{"compound": "α-Al2O3 (0001) (hydroxylated, bridging OH: 15.3 nm⁻²)", "system": "C atom (in C4H12NSi; bonded to 3 H and N; one of 2 alike) of the adsorbed product of the step O-H* + SiMe2(NMe2)2 → O-SiMe2(NMe2)* + HNMe2, at a coverage of 0.73/nm²", "method": "PBEsol ΔSCF on r²SCAN+rVV10 geometries", "remark": "not checked against measurements; the product may have lower forms", "C 1s core-electron binding energy shift (ΔCEBE) from C with 3 H and one N as bonded neighbors in an isolated Me2Si(NMe2)2 molecule [eV]": -0.87}
{"compound": "Ru(0001) (clean surface)", "system": "reaction C6H15O3Si* + H2O → Si(nPr)(OMe)3 + OH* at a full inhibitor layer of trimethoxy(propyl)silane (bound by Si(nPr)(OMe)3 → SiC6H15O3* + ½ H2; 1.9 per nm²), surface cell area 1.57 nm², p = 10 Pa", "method": "transition-state theory on optB88-vdW//r²SCAN+rVV10", "remark": "r2SCAN+rVV10 missed its lab check on layers' densities and losses", "Arrhenius activation energy at 250 °C, relative to the adsorbed state [eV]": 0.85, "log10(k/s⁻¹) from the adsorbed state at 250 °C": 4.4, "log10 of the reverse rate constant in s⁻¹ at 250 °C": -0.2, "E_a for desorption of the gaseous product (Arrhenius, 250 °C) [eV]": 1.17, "decadic logarithm of the rate constant for release of the gaseous product from the surface in s⁻¹ at 250 °C": 9.2, "log10 of the reaction probability per surface collision at 250 °C": -10.6}
{"compound": "amorphous ternary oxide containing indium and gallium in a mole ratio of 1 to 1", "system": "nearest metal to an H on metal at an O vacancy holding one H (charge +1)", "method": "HSE06 ΔSCF on r²SCAN geometries", "remark": "not checked against measurements; a learned potential made the glass; without the cell's charged background, about 0.2 eV higher per unit of positive charge; some sites include a lasting rearrangement of the glass", "Ga 2p BE shift vs. the defect-free film's Ga mean (average of 8 Ga sites) [eV]": 0.04, "minimum Ga 2p core-level shift (CLS) across 8 Ga sites, referenced to the mean Ga binding energy in the defect-free film [eV]": -0.29, "XPS binding-energy shift of Ga 2p from the gallium average in the defect-free film (highest value among 8 sites where the probed atom is Ga) [eV]": 0.30, "average Ga 2p binding energy of the 4 sites bonded to 3 O and 1 H minus the average for Ga in the defect-free film [eV]": 0.00, "average Ga 2p binding energy of the 4 sites bonded to 4 O and 1 H minus the average for Ga in the defect-free film [eV]": 0.07, "In 3d BE shift vs. the defect-free film's In mean (average of 4 In sites) [eV]": 0.09}
{"compound": "gas-phase Mo(CO)2(NH3)⁺ production via e⁻ + Mo(CO)3(NH3) → Mo(CO)2(NH3)⁺ + CO + 2e⁻", "method": "PBE0-D3(BJ)//ωB97X-D3(BJ)", "remark": "not checked against measurements; a ground state's spin is unsure", "thermochemical onset at 0 K [eV]": 9.06}
{"compound": "reaction Si2H6* → 2 SiH3* on Mo/Si-terminated tetragonal MoSi2(110)", "method": "r²SCAN+rVV10//rev-vdW-DF2", "remark": "not checked against measurements; an adsorbate has partly split", "reaction energy with each species adsorbed separately [eV]": 0.10}
{"compound": "pair of neutral K and Nb atoms in vacuum", "system": "most stable electronic state found", "method": "scalar-relativistic r²SCAN", "E_HOMO at R = 0.6 Å [eV]": -4.66, "E_HOMO at R = 0.7 Å [eV]": -4.60, "E_HOMO at R = 0.8 Å [eV]": -4.48, "E_HOMO at R = 0.9 Å [eV]": -4.92, "E_HOMO at R = 1 Å [eV]": -4.24, "E_HOMO at R = 1.1 Å [eV]": -3.93}
{"compound": "interstitial H in amorphous In-Ga-Zn oxide (In:Ga:Zn = 2:1:3)", "system": "162-atom sample no. 3", "method": "HISS + transition-state theory with r²SCAN prefactors", "remark": "a learned potential made the glass; the activation energy is too high, to judge by measurements", "activation energy of diffusion for the defect in the +1 charge state, 100–400 °C [eV]": 1.39, "log10 of the diffusion pre-exponential factor D_0 in cm²/s, charge state +1, 100 to 400 °C": -1.2}
{"compound": "MoCl5* + Si* -> MoCl4* + SiCl* on Mo (110)", "method": "optB88-vdW//rev-vdW-DF2", "remark": "this method puts whole depositions too far uphill", "reaction energy with each species adsorbed separately [eV]": -0.57}
{"compound": "gas-phase protolysis Ti(N(CH3)2)4 + N2H4 → Ti(N(CH3)2)3(NH2NH) + HN(CH3)2", "method": "transition-state theory with Eckart tunneling on ωB97M-V//ωB97X-D3(BJ)", "remark": "this method missed its lab check on rates", "base-10 logarithm of the limiting high-pressure rate constant k_∞ in cm³ molecule⁻¹ s⁻¹ at 100 °C": -20.9, "base-10 logarithm of the limiting high-pressure rate constant k_∞ in cm³ molecule⁻¹ s⁻¹ at 200 °C": -19.8, "base-10 logarithm of the limiting high-pressure rate constant k_∞ in cm³ molecule⁻¹ s⁻¹ at 300 °C": -19.0, "base-10 logarithm of the limiting high-pressure rate constant k_∞ in cm³ molecule⁻¹ s⁻¹ at 400 °C": -18.4}
{"compound": "amorphous In-Ga-Zn oxide (In:Ga:Zn = 1:1:2)", "system": "In atom (bonded to 5 O; 3.27 Å from the defect) at interstitial H (charge -1; as H on metal; nearest metals Zn at 1.5 Å, In at 2.0 Å, In at 3.3 Å, Zn at 3.6 Å and In at 3.7 Å)", "method": "LAK on r²SCAN geometries", "remark": "such values missed their lab check, which had only other elements; a learned potential made the glass; usually not the lowest form at this charge; includes a lasting rearrangement of the glass; the sign means little, as η is near 1", "indium-115 quadrupolar coupling C_Q [MHz]": 123}
{"compound": "4H-silicon carbide", "system": "Ca-for-C substitution, Wyckoff 2b, 4 × Si at ⟨d⟩ = 1.88 Å, all Δμ = 0 relative to the elements", "method": "hybrid DFT (HSE06)", "remark": "not checked against measurements", "formation energy in the 0 charge state with the Fermi level at the valence band maximum [eV]": 10.71, "formation energy in the -1 charge state with the Fermi level at the valence band maximum [eV]": 13.30, "formation energy in the -2 charge state with the Fermi level at the valence band maximum [eV]": 16.31}
{"compound": "O vacancy with added N near the interface of SiO2 on Si0.5Ge0.5(001) strained to Si", "system": "0.3 Å deep in Si0.5Ge0.5, measured from interface 1", "method": "HISS", "remark": "one site in one model; the same calculation in HSE06 missed its lab check", "0/-1 trap level above the Si0.5Ge0.5 valence band edge [eV]": 0.01}
{"compound": "the reaction SiOCH(CH2N(CH3)2)(CH3)* → dmap* + Si* on Ni-terminated δ-Ni2Si(100) (axes b < a < c)", "system": "dmap: 1-dimethylamino-2-propoxide", "method": "optB88-vdW//rev-vdW-DF2", "remark": "not checked against measurements; the surface itself rearranges", "reaction energy with each species adsorbed separately [eV]": 0.19}
{"compound": "InGaZnO4 (IGZO)", "space_group": "P2/m", "system": "Ag-for-Ga substitution, no cation disorder, lowest-energy defect geometry at each charge", "method": "DFT (r2SCAN)", "remark": "not checked against measurements", "relaxation volume in charge state -1 with the Fermi level at the valence band maximum [Å³]": 8.5, "charge-state -1 relaxation volume, Fermi level pinned to the conduction band edge [Å³]": 5.3}
{"compound": "amorphous SiO2 with 4.1 Si-CH3 groups/nm²", "system": "C atom (in CH2O2; bonded to H and 2 O, and to C of the surface) of reacted HCOOH (turned into C2H5O2 (with CH3 from the slab, on Si)), at a coverage of 0.69/nm²", "method": "r²SCAN+rVV10", "remark": "one small patch, and a learned potential made the glass; other products may be lower", "length of the C–H bond [angstrom]": 1.10, "minimum bond distance r_min(C–O) [angstrom]": 1.41, "longest C–O bond [angstrom]": 1.42, "carbon–carbon bond length to the surface [angstrom]": 1.51, "height above the topmost non-hydrogen atom of the adsorbate-free surface [angstrom]": -0.3}
{"compound": "BeO (beryllium oxide)", "space_group": "P63mc", "system": "(10-10) inversion domain boundary with the IDB* structure, 2% biaxial tensile strain in the plane", "method": "HSE06 on r²SCAN geometries", "remark": "not checked against measurements", "fault energy per unit area [mJ/m²]": 118}